| crystal | symmetry | system | theory | result |
|---|---|---|---|---|
| Ba6Pr2Ga4O15 | Cmc21 | spin-paired calculation | r2SCAN meta-GGA | enthalpy of formation -2.81 eV/atom |
| Ca2HfO4 | P21/c | - | an optimally tuned hybrid (PBE-based, with a spin-orbit correction) | calculated lowest direct band gap minus fundamental band gap from the optimally tuned hybrid 0.03 eV |
| K7Ni2Cl4F7 | I4/mmm | - | r2SCAN meta-GGA | maximum local moment m_max 1.68 μB; magnetic polarization J 0.00 T; energy gain of the FM state over the most stable alternative spin configuration -74 meV per magnetic atom |
| BiInS3 | Pnma | - | r2SCAN+rVV10 | mass per unit volume 5.84 g cm⁻³; energy relative to competing phases -8 meV per atom; crystal binding energy relative to isolated atoms 3.51 eV/atom |
| NaMn7O12 | Im-3 | - | r2SCAN+U | calculated bandgap 0.00 eV |
| Mg2Ni3O8 | R-3m | - | r2SCAN+U | V/N 10.3 Å³/atom |
| Mg2SnP2Te | Cmc21 | - | r2SCANh | magnetic moment 0.00 μB/atom |
| GaAlN2 | P3m1 | - | r2SCAN+rVV10 | magnetic moment 0.00 μB/atom |